Simulation summary

At the BEEF-vdW level, Mg5Pd3 in Cmmm shows a density of states within about 0.2 eV of the Fermi level of 0.371 states/eV per atom.

At the LDA (VWN) level, Hf$_{2}$MoS$_{6}$ in R$\bar{3}$, No. 148 (at p = 2 GPa) (remark: doubtful) shows a density of states within about 0.2 eV of the Fermi level of 0.648 states/eV per atom.

According to r2SCAN, Sc4CdCu2Zn in R-3m (-0.75% biaxial strain in the (0001) plane) has a density of states within about 0.2 eV of the Fermi level of 0.711 states/eV per atom, an energy relative to the unstrained cell of 1.176 meV/atom and a mean in-plane stress, positive in tension of -1.399 GPa.

According to optB86b-vdW, A15 Nb$_{3}$Sn in Pm$\bar{3}$n, No. 223 (remark: doubtful: the cells may differ in a second way, such as a distortion that only some of them made, so their differences needn't come from the stated change) has a density of states within about 0.2 eV of the Fermi level of 1.479 states/eV per atom.

At the BEEF-vdW level, ZrWCrC in P-6m2 shows a density of states within about 0.2 eV of the Fermi level of 1.048 states/eV per atom.

At the r2SCAN level, YAu$_{2}$GaAl in P4/nmm, No. 129 (biaxially strained by +1.6% in the (001) plane) shows a density of states within about 0.2 eV of the Fermi level of 0.433 states/eV per atom and a mean in-plane stress, positive in tension of 1.560 GPa.

According to r2SCAN+SOC, Ti$_{2}$V$_{4}$Pd$_{3}$ in Fmm2, No. 42 has a density of states within about 0.2 eV of the Fermi level of 1.269 states/eV per atom.

According to r2SCAN+rVV10, Y$_{2}$Ag$_{4}$In$_{3}$ in P$\bar{3}$m1, No. 164 has a density of states within about 0.2 eV of the Fermi level of 0.306 states/eV per atom.

According to PBEsol, YB$_{6}$ in Pm$\bar{3}$m, No. 221 (+1% [111] uniaxial strain) has a density of states within about 0.2 eV of the Fermi level of 0.121 states/eV per atom, an energy relative to the unstrained cell of 0.265 meV/atom and a uniaxial stress, positive in tension of 0.903 GPa.

According to r2SCAN, VCo$_{6}$Ge in P4/mmm, No. 123 (biaxially strained by -0.5% in the (001) plane) (remark: doubtful) has a density of states within about 0.2 eV of the Fermi level of 1.010 states/eV per atom, a spin polarisation near the Fermi level of -43.80 % and a largest spin moment on one atom of 1.781 μB.

According to HISS, Co4Pd3Ni3 in P3m1 (+2% uniaxial strain along [11-20]) has a density of states within about 0.2 eV of the Fermi level of 0.284 states/eV per atom, a spin polarisation near the Fermi level of -26.01 % and a largest spin moment on one atom of 2.421 μB.

At the HSE06 level, Ga$_{5}$Bi$_{2}$AsSb$_{2}$ in I$\bar{4}$m2, No. 119 shows a density of states within about 0.2 eV of the Fermi level of 0.011 states/eV per atom.

According to r2SCAN+SOC, Mn$_{2}$Ag in I4/mmm, No. 139 (remark: not the ground state) has a density of states within about 0.2 eV of the Fermi level of 0.847 states/eV per atom, a largest spin moment on one atom of 3.754 μB and a largest orbital moment on one atom, in size of 0.005 μB.

At the r2SCAN level, Hf$_{4}$Fe$_{2}$IrRh in P4/mmm, No. 123 shows a density of states within about 0.2 eV of the Fermi level of 0.415 states/eV per atom, a spin polarisation near the Fermi level of 61.63 % and a largest spin moment on one atom of 1.619 μB.

According to LDA, ScCrIr6 in P4/mmm has a density of states within about 0.2 eV of the Fermi level of 0.656 states/eV per atom, a shear modulus (Hill average) of 190.0 GPa, a Young's modulus (Hill average) of 477.7 GPa, an elastic constant C11 of 585.6 GPa, an elastic constant C12 of 127.9 GPa and an elastic constant C13 of 254.3 GPa.

At the PBEsol level, tetragonal Cs2RuCl5Br in I4mm (+1.5% [100] uniaxial strain) shows a density of states within about 0.2 eV of the Fermi level of 0.736 states/eV per atom, a spin polarisation near the Fermi level of -99.99 %, a largest spin moment on one atom of 1.217 μB, an energy relative to the unstrained cell of 0.349 meV/atom and a uniaxial stress, positive in tension of 0.234 GPa.